{"compound": "La2CoRu2", "space_group": "Immm", "method": "r2SCAN meta-GGA", "electrons per atom (filled shells, Ru 4d)": 7.4, "band centre from the Fermi level (filled shells, Ru 4d) [eV]": -1.99}
{"compound": "NbVCo2", "space_group": "P4/mmm", "method": "r2SCAN meta-GGA", "electrons per atom (filled shells, Nb 4d)": 4.4, "band centre from the Fermi level (filled shells, Nb 4d) [eV]": -2.61, "electrons per atom (filled shells, V 3d)": 3.9, "band centre from the Fermi level (filled shells, V 3d) [eV]": -2.00, "electrons per atom (filled shells, Co 3d)": 7.7, "band centre from the Fermi level (filled shells, Co 3d) [eV]": -2.71}
{"compound": "PdAu2Bi", "space_group": "P4/mmm", "method": "r2SCAN meta-GGA", "electrons per atom (filled shells, Bi 6p)": 3.1, "band centre from the Fermi level (filled shells, Bi 6p) [eV]": -4.13}
{"compound": "La2Au4AlGe3", "space_group": "P-4m2", "method": "r2SCAN meta-GGA", "electrons per atom (filled shells, Al 3p)": 2.2, "band centre from the Fermi level (filled shells, Al 3p) [eV]": -3.56, "electrons per atom (filled shells, Ge 4s)": 1.5, "band centre from the Fermi level (filled shells, Ge 4s) [eV]": -8.94, "electrons per atom (filled shells, Ge 4p)": 3.0, "band centre from the Fermi level (filled shells, Ge 4p) [eV]": -3.53}
{"compound": "barentsite (Na7Al(CO3)2(HCO3)2F4)", "method": "r2SCAN meta-GGA", "electrons per atom (filled shells, O 2p)": 4.8, "band centre from the valence band top (filled shells, O 2p) [eV]": -3.08, "electrons per atom (filled shells, F 2p)": 5.7, "band centre from the valence band top (filled shells, F 2p) [eV]": -3.58}
{"compound": "Sc6Al2CO", "space_group": "Fm-3m", "method": "r2SCAN meta-GGA", "electrons per atom (filled shells, O 2p)": 5.0, "band centre from the Fermi level (filled shells, O 2p) [eV]": -6.90}
{"compound": "Ag2MnHCl6", "space_group": "Pnnm", "method": "r²SCAN+U", "electrons per atom (filled shells, Cl 3p)": 5.5, "band centre from the valence band top (filled shells, Cl 3p) [eV]": -2.81}
{"compound": "NaDy(SO4)2·H2O", "space_group": "P3121", "method": "r2SCAN meta-GGA", "electrons per atom (filled shells, O 2p)": 4.9, "band centre from the valence band top (filled shells, O 2p) [eV]": -2.77}
{"compound": "Gd4PdCd", "space_group": "F-43m", "method": "r2SCAN meta-GGA", "electrons per atom (filled shells, Cd 4d)": 9.9, "band centre from the Fermi level (filled shells, Cd 4d) [eV]": -8.85}
{"compound": "KMgCo2Cl8", "space_group": "P-1", "method": "r²SCAN+U+rVV10", "electrons per atom (filled shells, K 3p)": 6.0, "band centre from the valence band top (filled shells, K 3p) [eV]": -12.09, "electrons per atom (filled shells, Co 3d)": 7.1, "band centre from the valence band top (filled shells, Co 3d) [eV]": -3.49, "electrons per atom (filled shells, Cl 3p)": 5.6, "band centre from the valence band top (filled shells, Cl 3p) [eV]": -1.94}
{"compound": "K2HfTiO5", "space_group": "Cmc2_1", "method": "r2SCAN meta-GGA", "electrons per atom (filled shells, K 3p)": 6.0, "band centre from the valence band top (filled shells, K 3p) [eV]": -11.67, "electrons per atom (filled shells, Hf 5d)": 1.7, "band centre from the valence band top (filled shells, Hf 5d) [eV]": -2.57, "electrons per atom (filled shells, Ti 3d)": 2.0, "band centre from the valence band top (filled shells, Ti 3d) [eV]": -2.63}
{"compound": "TlMgCrF6", "space_group": "Ima2", "method": "r²SCAN+U", "electrons per atom (filled shells, F 2p)": 5.7, "band centre from the valence band top (filled shells, F 2p) [eV]": -3.51}